Computed values

CaPt3P (space group No. 107) by optB88-vdW -> volume per atom 18 Å³/atom
Sc6AgAuIn4 (space group No. 139) by DFT (r2SCAN) -> crystallographic density Dx 6.663 g/cm3, mean distance to the closest neighbouring atom 3.014 angstrom, average nearest-neighbor distance at the 8-coordinate Ag site 2.929 angstrom
CoAg4Sn (space group No. 12) by PBEsol+SOC -> magnetic moment 0.3 μB/atom
CsRbSn2Br6 (space group No. 155) by MS0 -> CBM effective mass 0.19 m₀
K2Li3I5 (space group No. 12), applied [001]–[010] shear of +1.8% by r2SCAN+D3(BJ) -> energy difference ΔE with respect to the unstrained lattice 0.289 meV per atom, shearing stress 0.153 GPa
BeCu2Cl4 (space group No. 121) by DFT (r2SCAN) -> crystallographic density Dx 3.287 g/cm3, mean distance to the closest neighbouring atom 2.114 angstrom, lattice parameter along the a axis 5.377 angstrom, c 9.712 angstrom, average nearest-neighbor distance at the 3-coordinate Cl site 2.222 angstrom
Ir2CuAl4 (space group No. 166) by DFT (PBEsol) (remark: without LO-TO splitting) -> highest Γ-point phonon frequency 365 cm⁻¹
Ti4Co3Cu (space group No. 47), applied [100]–[010] shear of +3% by DFT-LDA -> magnetic moment 0.0 μB/atom
NiGe (space group No. 59) by DFT-LDA -> density of states within about 0.2 eV of the Fermi energy 0.307 states/eV per atom, mean carrier speed at the Fermi energy 6.038 10⁵ m/s
InAl2As3 (space group No. 44), (001)-plane biaxial strain: -3.6%, cell clamped out of plane by DFT (r2SCAN) -> lowest zone-centre optic mode frequency (negative when imaginary) 63.30 cm⁻¹
Ti2WC2 (space group No. 8) by hybrid DFT (HSE06) -> density of states within about 0.4 eV of the Fermi energy 0.183 states/eV per atom
RbLaIn2Br6 (space group R3) by MACE-MPA-0 (machine-learned potential) -> volume per atom 44 Å³/atom
MgHfPd2 (space group No. 225), (111) plane strained biaxially by +3% by DFT-LDA -> density of states within about 0.2 eV of the Fermi energy 0.591 states/eV per atom, mean carrier speed at the Fermi energy 5.893 10⁵ m/s, energy difference ΔE with respect to the unstrained lattice 22.25 meV per atom, mean in-plane normal stress in the tension-positive convention 7.070 GPa
CuF3 (space group No. 12), (001) plane strained biaxially by -0.8% by r2SCAN+D3(BJ) -> largest on-site spin moment 1.205 Bohr magnetons, energy difference ΔE with respect to the unstrained lattice 0.752 meV per atom, mean in-plane normal stress in the tension-positive convention -1.260 GPa
TaRh2Ga (space group No. 123) by PBEsol+DMFT -> highest long-lived on-site d-electron moment in the paramagnetic (PM) phase 0.025 Bohr magnetons, instantaneous d-shell moment (maximum over sites) 1.210 Bohr magnetons, QP mass enhancement 1.046
TiMo2Cu (space group No. 216) by MS1 -> volume per atom 15 Å³/atom